First-principles data

We ran r²SCAN on Be31InAsTe31 (space group Cm) and found that its calculated density is 5.01 g/cm^3, its energy above the convex hull of competing phases is 16 meV atom⁻¹ and its cohesion energy is 3.47 eV per atom.